{"compound": "polar orthorhombic ZrO₂ (space group Pca2_1) with 12.5% of the cations replaced by Y and 6.25% by Mo", "system": "stress-free, Zr₂₆Y₄Mo₂O₆₄ SQS supercell, one configuration", "method": "GGA-PBEsol", "remark": "not checked against measurements; uncertain, as one strain is very soft", "Hill bulk modulus [GPa]": 178, "Hill shear modulus [GPa]": 88}
{"compound": "non-crystalline HfO₂ carrying 6.7 OH per nm² of surface", "system": "C atom (bonded to H and 2 C; one of 4 alike) of intact adsorbed MgCp2, adsorbed at a surface density of 0.84 × 10¹⁴ per cm²", "method": "r²SCAN ΔSCF on r²SCAN+rVV10 geometries", "remark": "its lab check passed, but had no case like this; one small patch, and a learned potential made the glass; partly dissociated, with a bond stretched by over 18%", "core-level C 1s binding energy (from the vacuum level of the adsorbate-free surface, calibrated to one measured line) [eV]": 287.75}